First-principles data

Ca4AsCl5 (R-3m) was studied in r2SCAN with independent particles and HSE06's gap, where its electronic permittivity by independent particles equals 3.64, its Abbe number equals 11.7, its spread of the onset of absorption between polarisations equals 0.01 eV, its limiting solar efficiency of a film 500 nm thick equals 3.3 % and its absorption coefficient at 589 nm equals 0.00 per μm. CdZnSe2 (R3m) was studied in r2SCAN+rVV10 with independent particles and r2SCAN+rVV10's gap, where its electronic permittivity by independent particles equals 6.78 and its spread of the onset of absorption between polarisations equals 0.18 eV.